According to RPBE//r²SCAN+rVV10, the etch step (*Ge)2(*GeCl)SiCl → the surface without it + SiCl2(g) (SiCl2 leaving, with its neighbour's Cl) on Si0.5Ge0.5(100)-(2×1), with one Cl on each dimer atom (at the Si that starts bonded to Cl at 2.04, Ge at 2.38, Ge at 2.39 and Ge at 2.46 Å, whose 2.39 Å bond breaks, whose 2.38 Å bond breaks, whose 2.46 Å bond breaks, 1.22 nm² cell) (remark: r2SCAN+rVV10 missed its lab check on barriers; for the first to leave a perfect terrace; one random arrangement of the alloy) has an activation barrier of 3.33 eV, a reverse barrier (from the adsorbed products) of 0.66 eV and an overall barrier (largest rise from any state to a later one, desorption included) of 3.33 eV. According to RPBE//r²SCAN+rVV10, the reaction H* + H* → H2(g) (recombinative desorption) at two neighbouring atoms of a step's edge (C-H and C-H) on 4H-SiC(0001) with bilayer steps and an adsorbed H layer (slab model with a 2.62 nm² lateral cell) (remark: r2SCAN+rVV10 missed its lab check on barriers; a higher saddle may lie on the way; a spin crossing wasn't calculated; the saddle covers only part of the step) has an activation barrier of 4.51 eV. At the HSE06-D3(BJ)//r²SCAN+rVV10 level, the etch step (*O)3Si(OCH3) + HF(g) + H2O(g) → (*O)2SiF(OCH3) + *OH + H2O(g) (HF breaking the Si-O back bond, with H2O as the proton's relay) on hydroxylated (101) face of α-cristobalite (SiO<sub>2</sub>) bearing 4.9 Q³ silanols per nm² (simulation box with 1.63 nm² in-plane area) (remark: r2SCAN+rVV10 missed its lab check on barriers) shows an activation barrier (from the adsorbed state) of 1.27 eV and a transition-state energy (relative to the separated reactants) of -0.10 eV. According to optB88-vdW//r²SCAN+rVV10, the reaction O-H* + BuCHCH2 → O-(BuCHCH2·H)* (BuCHCH2 = 1-hexene) on amorphous Al2O3 with 7.2 OH per nm² (1.11 nm² cell) (remark: r2SCAN+rVV10 missed its lab check on barriers; one patch of a glass that a learned potential made; the slab has a lower form) has an activation barrier (from the adsorbed state) of 1.49 eV and a transition-state energy (relative to the separated reactants) of 0.59 eV. According to HSE06-D3(BJ)//r²SCAN+rVV10, the reaction C6H5S* + H2O → PhSH + OH* at a full inhibitor layer of benzenethiol (bound by PhSH + NH2* → C6H5S* + NH3; 3.4 per nm²) on NH<sub>2</sub>/NH-terminated amorphous Si<sub>3</sub>N<sub>4</sub> (4.3 NH<sub>2</sub>/nm², 4.3 NH/nm²) (1.16 nm² of surface per supercell) (remark: r2SCAN+rVV10 missed its lab check on layers' densities and losses; its edge-sharing tetrahedra may be unusually reactive; one patch of a glass that a learned potential made; the slab has a lower form) has an activation barrier (from the adsorbed state) of 1.37 eV, a transition-state energy (relative to the separated reactants) of 1.07 eV, a reaction energy (from the separated reactants to the adsorbed products) of -0.50 eV, a reaction energy (from the separated reactants to the separated products) of 0.19 eV and a desorption energy of the gaseous product of 0.69 eV. At the optB88-vdW//r²SCAN+rVV10 level, the reaction imidazole → N2C3H3* + H* (by N-H scission, with the H going to the surface's N) on clean TiN (100) facet (1.16 nm² of surface per supercell) (remark: r2SCAN+rVV10 missed its lab check on barriers; its electronic state is in doubt) shows an activation barrier (from the adsorbed state) of 0.94 eV. According to HSE06-D3(BJ)//r²SCAN+rVV10, the reaction BH3(g) + H* → BH2* + H2(g) (exchange with a surface group; the two bonds swap partners) at a surface Si atom that is rebonded to a step on hydrogen-terminated Si(001)-2×1 surface with SB steps in the rebonded configuration (slab model with a 4.73 nm² lateral cell) (remark: not checked against measurements; a higher saddle may lie on the way; the saddle covers only a later part of the step) has an activation barrier (from the adsorbed state) of 0.73 eV and a transition-state energy (relative to the separated reactants) of -0.17 eV. According to rev-vdW-DF2//r²SCAN+rVV10, the reaction Mg(C5H5)2(g) + H* → MgC5H5* + C5H6(g) (exchange with a surface group; the molecule's C atom bonds to the surface group's H atom, and the rest of the molecule stays on the surface) at a surface N adatom on AlN(0001)-(2×2):H with N adatoms (slab model with a 1.00 nm² lateral cell) (remark: not checked against measurements; a higher saddle may lie on the way; the saddle covers only a later part of the step) has an activation barrier (from the start of the path) of 1.10 eV, a transition-state energy (relative to the separated reactants) of 0.52 eV, a reverse barrier (from the adsorbed products) of 0.59 eV and an overall barrier (largest rise from any state to a later one, desorption included) of 1.10 eV. According to rev-vdW-DF2//r²SCAN+rVV10, the ligand transfer F* + TiCl4 → Cl* + TiFCl3, which hands Cl to a top Al atom (originally bonded to 6 F) on alpha-AlF<sub>3</sub> (01-12), 6-fold coordinated site (periodic surface cell, 1.92 nm² in area) (remark: r2SCAN+rVV10 missed its lab check on barriers; a higher saddle may lie on the way; a lower path may exist) has an activation barrier (from the adsorbed state) of 1.28 eV, a transition-state energy (relative to the separated reactants) of 0.06 eV, a reverse barrier (from the adsorbed products) of 0.78 eV and an overall barrier (largest rise from any state to a later one, desorption included) of 1.36 eV. At the optB88-vdW//r²SCAN+rVV10 level, the reaction imidazole → C3H3N2* + H* (by C-H scission) on clean (110) facet of W (1.13 nm² of surface per supercell) (remark: r2SCAN+rVV10 missed its lab check on barriers; a lower path may exist) shows an activation barrier (from the adsorbed state) of 1.12 eV and a transition-state energy (relative to the separated reactants) of -1.21 eV. According to rev-vdW-DF2//r²SCAN+rVV10, the reaction H(g) + Cl* → HCl(g) (abstraction by a radical) at a surface Si atom on Cl-covered Si<sub>0.75</sub>Ge<sub>0.25</sub>(001)-2×1, coherently strained to Si (−1.0% in-plane strain) (slab model with a 2.36 nm² lateral cell) (remark: r2SCAN+rVV10 missed its lab check on barriers; one random arrangement of the alloy) has an activation barrier (from the adsorbed state) of 0.14 eV, a transition-state energy (relative to the separated reactants) of 0.07 eV, a reverse barrier (from the adsorbed products) of 0.86 eV and an overall barrier (largest rise from any state to a later one, desorption included) of 0.28 eV. According to ωB97M-V//r²SCAN+rVV10, the reaction O-H* + Hf(OtBu)4 → O-Hf(OtBu)3* + tBuOH (Hf(OtBu)4 = tetrakis(tert-butoxo)hafnium) at a full inhibitor layer of acetylacetone (enol) (bound by Hacac + OH* → C5H7O2* + H2O; 3.3 per nm²) on amorphous HfO2 with 6.7 OH per nm² (1.19 nm² cell) (remark: not checked against measurements; crowded by its periodic images; from a constrained structure, not a true saddle; one patch of a glass that a learned potential made) has an activation barrier (from the adsorbed state) of 4.24 eV. At the RPBE//r²SCAN+rVV10 level, the ligand transfer F* + HCl → Cl* + HF, which hands Cl to a top Li atom (originally bonded to 5 F) on LiF(100) (1.18 nm² cell) (remark: r2SCAN+rVV10 missed its lab check on barriers; a lower path may exist) shows an activation barrier (from the adsorbed state) of 0.68 eV, a transition-state energy (relative to the separated reactants) of 0.63 eV and a reverse barrier (from the adsorbed products) of 0.38 eV. According to RPBE//r²SCAN+rVV10, the etch step HBr(g) → Br (on 3 Ag) + H (on 3 Ag) (HBr breaking its H-Br bond) on (111)-oriented silver with a clean surface (periodic surface cell, 1.15 nm² in area) (remark: not checked against measurements) has an activation barrier (from the adsorbed state) of 0.39 eV, a transition-state energy (relative to the separated reactants) of 0.52 eV, a reverse barrier of 0.84 eV and an overall barrier (largest rise from any state to a later one) of 0.52 eV. At the rev-vdW-DF2//r²SCAN+rVV10 level, the reaction O-H* + O-Sn(NMe2)3* → (O)2Sn(NMe2)2* + HNMe2 (later ligand exchange; following O-H* + Sn(NMe2)4 → O-Sn(NMe2)3* + HNMe2; the grafted Sn is bonded to one O of the surface) on hydroxylated bixbyite In2O3(111), with 3.4 bridging OH per nm² (1.78 nm² cell) (remark: r2SCAN+rVV10 missed its lab check on barriers; a higher saddle may lie on the way; the saddle covers only a later part of the step) shows an activation barrier of 0.81 eV and a reverse barrier (from the adsorbed products) of -0.01 eV. At the rev-vdW-DF2//r²SCAN+rVV10 level, the reaction thiophene → C4H3S* + H* (by C-H scission) on clean (111) facet of Cu (0.88 nm² of surface per supercell) (remark: r2SCAN+rVV10 missed its lab check on barriers) shows an activation barrier (from the adsorbed state) of 1.35 eV and a transition-state energy (relative to the separated reactants) of 0.76 eV. At the r²SCAN+rVV10 level, the reaction (O)2TiCl2* + H2O → (O)2TiCl(OH)* + HCl (co-reactant's ligand exchange; following O-H* + TiCl4 → O-TiCl3* + HCl and then O-H* + O-TiCl3* → (O)2TiCl2* + HCl; the grafted Ti is bonded to two O of the surface) on hydroxylated anatase TiO<sub>2</sub>(001) with 4.7 terminal OH/nm² (slab model with a 1.28 nm² lateral cell) (remark: this method missed its lab check on barriers) shows an activation barrier (from the adsorbed state) of 0.63 eV, a transition-state energy (relative to the separated reactants) of -0.14 eV, a reverse barrier (from the adsorbed products) of 0.06 eV and an overall barrier (largest rise from any state to a later one, desorption included) of 0.96 eV. At the HSE06-D3(BJ)//r²SCAN+rVV10 level, the etch step (*Ge)2(*GeCl)GeCl + H2O(g) + H2O(g) → (*Ge)2(*GeCl)Ge(OH) + HCl(g) + H2O(g) (H2O replacing Cl, with a second H2O as the proton's relay) on (100) germanium with a 2×1 dimer reconstruction and every dimer atom singly Cl-terminated (simulation box with 1.28 nm² in-plane area) (remark: r2SCAN+rVV10 missed its lab check on barriers; a higher saddle may lie on the way; a lower path may exist; the saddle may be that of another motion) shows an activation barrier (from the adsorbed state) of 0.95 eV, a transition-state energy (relative to the separated reactants) of 0.03 eV, a reverse barrier (from an intermediate) of 0.18 eV and an overall barrier (largest rise from any state to a later one, desorption included) of 1.56 eV. According to RPBE//r²SCAN+rVV10, the reaction SiH3CH3(g) → SiH2CH3* + H* (dissociative adsorption) at the two atoms of one dimer (bare Si and bare Si) on clean Si(001)-2x1, one Sn in the nearest non-bonded like site of the top layer (slab model with a 2.36 nm² lateral cell) (remark: r2SCAN+rVV10 missed its lab check on barriers) has an activation barrier (from the adsorbed state) of 0.39 eV, a transition-state energy (relative to the separated reactants) of 0.34 eV and a reverse barrier of 1.94 eV. According to RPBE//r²SCAN+rVV10, the reaction MeOH → OMe* + H* (dissociative adsorption) on Ru(0001) with a 0.25 ML p(2×2) O overlayer in hcp hollow sites (slab model with a 1.01 nm² lateral cell) (remark: r2SCAN+rVV10 missed its lab check on barriers) has an activation barrier (from the adsorbed state) of 0.74 eV, a transition-state energy (relative to the separated reactants) of 0.50 eV and a reverse barrier of 0.01 eV. According to rev-vdW-DF2//r²SCAN+rVV10, the reaction O-H* + MoOCl4 → O-MoOCl3* + HCl on a-WO<sub>3</sub> with 4.1 OH/nm² (W native oxide model) (1.46 nm² of surface per supercell) (remark: r2SCAN+rVV10 missed its lab check on barriers; a lower path may exist; one patch of a glass that a learned potential made; the saddle may be that of another motion) has an activation barrier (from the adsorbed state) of 0.73 eV and a transition-state energy (relative to the separated reactants) of -0.06 eV. At the HSE06-D3(BJ)//r²SCAN+rVV10 level, the reaction CH3* + H* → CH4(g) (recombinative desorption) at an adatom and the nearest rest atom (N-CH3 and Ga-H) on otherwise hydrogen-terminated GaN(0001) 2×2 surface with nitrogen adatoms (slab model with a 1.05 nm² lateral cell) (remark: r2SCAN+rVV10 missed its lab check on barriers; a spin crossing wasn't calculated; its electronic state is in doubt) shows an activation barrier of 4.06 eV and a reverse barrier (from the adsorbed products) of 2.40 eV. At the RPBE//r²SCAN+rVV10 level, the reaction RuCpEt(CO)2 → Ru(C5H5)(CO)2* + Et* (RuCpEt(CO)2 = dicarbonyl(cyclopentadienyl)(ethyl)ruthenium) on clean TiSi<sub>2</sub>(001) with the C54 structure (1.57 nm² of surface per supercell) (remark: r2SCAN+rVV10 missed its lab check on barriers; a higher saddle may lie on the way; includes a rearrangement of the surface; the adsorbed molecule has a nearly broken bond; the slab has a lower form) shows an activation barrier (from the adsorbed state) of 0.63 eV. According to r²SCAN+rVV10, the reaction CH3* + H* → CH4(g) (recombinative desorption) at two neighbouring top atoms (Sc-CH3 and Ga-H) on otherwise H-covered GaN(0001) (H on three top atoms in four, 1.05 nm² cell) (remark: this method missed its lab check on barriers) has an activation barrier of 1.35 eV.